First-principles data

Within PBE, NiAs-type SnIr (P63/mmc, No. 194) (+3% uniaxial strain parallel to [1-100]) is found to have an average transverse strain of -1.126 %.
Within PBE+D3(BJ), ordered In0.5Ga0.5S0.5Se0.5 (P-6m2, No. 187) (-2% uniaxial strain parallel to [0001]) is found to have an average transverse strain of 0.263 %.
Within PBE+D3(BJ), Ta4MoS8 (P-3m1) (+1.5% uniaxial strain along [0001]) is found to have an average transverse strain of -0.063 %.
PtCoFe6 (P4/mmm, No. 123) (-1.2% uniaxial strain parallel to [110]) was studied in PBE, where its average transverse strain equals 0.451 %.
ordered Sn0.1Si0.4Ge0.5 (I-4, No. 82) (-1.6% uniaxial strain parallel to [001]) was studied in r2SCAN, where its average transverse strain equals 0.443 %.
Within PBE, Ga3NAs2 (P3m1, No. 156) (+1% uniaxial strain parallel to [0001]) is found to have an average transverse strain of -0.218 %.
CaZn2P2 (P-3m1) (-3% uniaxial strain along [0001]) was studied in PBEsol, where its average transverse strain equals 0.581 %.
Ru3Mo (P3m1, No. 156) (+1% uniaxial strain parallel to [0001]) was studied in r2SCAN, where its average transverse strain equals -0.226 %.
Within PBE, Cu2AgNi (R3m, No. 160) (-2% uniaxial strain parallel to [0001]) is found to have an average transverse strain of 0.590 %.
Within PBEsol, IrFe2OsTa4 (R-3m, No. 166) (-3.6% uniaxial strain parallel to [0001]) is found to have an average transverse strain of 1.297 %.
TcOsO6 (P4/mmm, No. 123) (+1.5% uniaxial strain parallel to [001]) was studied in PBEsol, where its average transverse strain equals -0.138 %.
ordered ScGa0.5Al0.5S3 (R3, No. 146) (+1% uniaxial strain parallel to [0001]) was studied in PBEsol, where its average transverse strain equals -0.280 %.
LiNb2AgO6 (R32) (+1% uniaxial strain along [0001]) was studied in PBEsol, where its average transverse strain equals -0.335 %.
Within PBEsol, ZnSiN2 (R3m, No. 160) (-0.75% uniaxial strain parallel to [11-20]) is found to have an average transverse strain of 0.200 %.
Within r2SCAN, SrZn2Sb2 (P-3m1) (-1.5% uniaxial strain along [11-20]) is found to have an average transverse strain of 0.341 %.
Within PBE+D3(BJ), VWS2Se2 (P-6m2, No. 187) (-2% uniaxial strain parallel to [1-100]) is found to have an average transverse strain of 0.390 %.